First-principles data

Calculations on the (110) surface plane of cubic NiBi2 (Pa-3, No. 205) (film 4.6 angstroms in thickness) with vdW-DF3-opt1 yield a workfunction of 4.28 eV.
Calculations on monoclinic Cu2Al2STe3 (C2, No. 5) with DFT-LDA yield a harmonic mean of the directional hole effective masses of 0.281 m_0.
With MACE-MPA-0 (machine-learned potential), we obtain for Ba2Mg2ScBi4 (C2/m) (remark: without LO-TO splitting) a highest phonon wavenumber at q = 0 (without LO–TO splitting) of 236 cm^-1.
With PET-MAD-S 1.6 (machine-learned potential), we obtain for MgRh4Se8 (F-43m) a lowest optical phonon frequency at Γ (imaginary shown as negative) of 70.22 cm^-1.
With vdW-DF, we obtain for the (001) surface of CaGeO3 perovskite (Pnma) (5.3 Å film) an electron affinity χ of 2.47 eV.
Calculations on As substituting for Sb (4-fold site) in BaPd2Sb2 (P4/nmm) (1 in 12) with r2SCAN meta-GGA yield a substitutional energy of 0.09 eV.
With DFT (PBEsol), we obtain for NiAgCu2 (R3m) an incompressibility of 164 GPa.
Calculations on MgSc2O (R3m) with r2SCAN meta-GGA yield a formation enthalpy of -1.56 eV/atom.